Simulation summary

According to LDA, a sheet of Hf3TiS5Se3 in Cm (2 layers) has an electron effective mass of 0.48 m0.
According to r²SCAN, substitutional P on the O site (3-fold site) in beta-AlAgO2 (1 out of 16) has a substitutional energy of 5.0 eV.
According to GGA-PBEsol, the (0001) surface of Te in P3121 (6.0 Å film) has an ionisation energy of 5.4 eV. Experimentally, Te (P3121) has an ionisation energy of 4.9 eV (photoemission threshold).
At the M06-2X level, substitutional Mo on the S site (site 8 of 8) in AsS2 in #4 (1 out of 16) shows a calculated largest E_g near the Fermi energy of 3.948 eV and a calculated electronic gap between occupied and empty levels of 3.948 eV.